r²SCAN+rVV10 run on F-terminated α-Al2O3(0001) (15.3 F/nm²), ligand transfer F* + Zn(CH3)2 → CH3* + ZnF(CH3), which hands CH3 to a top Al atom (originally bonded to 3 O and 3 F), in-plane supercell area: 1.37 nm2 finished: C-Al separation at the saddle point (bond formed in the reaction) = 2.00 Å, Zn-F separation at the saddle point (bond formed in the reaction) = 2.10 Å, Zn-C separation at the saddle point (bond broken in the reaction) = 2.25 Å, F-Al separation at the saddle point (bond broken in the reaction) = 1.73 Å, ω_imag at the TS, lower bound on its absolute value = 55 1/cm